We ran r2SCAN on an O atom (bonded to 1 In, 1 Ga and 1 Zn; 3.33 Å from the defect) at an O vacancy with one H 3.6 Å away (charge -1; as H on metal; the missing O was bonded to 2 In and 1 Zn; the metals nearest to the vacant site are Zn at 1.4 Å, Ga at 1.5 Å, In at 2.4 Å, Zn at 2.9 Å and Zn at 3.5 Å) in a-InGaZnO4 (cooling rate 3 K/ps) (remark: not checked against measurements; a learned potential made the glass; metals trap two of the electrons, and in HSE06 such forms are almost never as stable as charge +1; without the cell's charged background, about 0.2 eV higher per unit of positive charge; with the core hole its sign may differ) and found that its initial-state O 1s binding-energy shift (relative to its element's mean in the defect-free film) is -0.26 eV and its initial-state O 1s binding-energy shift (relative to the same atom without the defect) is -0.11 eV.